Formula, Symmetry, System, Theory, Remark, Surface formation energy [J/m^2]
Mn2HgS3(100), "Imm2, orthorhombic", 4.1 Å film, revPBE, doubtful: it includes the strain energy of another functional's geometry, 0.3